formula  case  theory  B-Si bond length of the newly formed bond in the product [angstrom]
hydrogen-terminated Si(110) surface  reaction BCl3(g) + H* → BCl2* + HCl(g) (exchange with a surface group; the two bonds swap partners) at a surface Si atom, 1.25 nm² cell  r2SCAN+rVV10  2.03